Sc4RhPd2In (space group R-3m) by DFT-r2SCAN → density of states at the Fermi level 0.42 per eV per atom